## ordered Mg0.5Zn0.5S0.5Se0.5 in P6_3mc, neutral magnesium-on-zinc antisite (MgZn), 32 atoms/cell
GW (G0W0 from r2SCAN) results
calculated widest gap near the Fermi level: 3.669 eV
calculated gap between filled and empty levels: 3.669 eV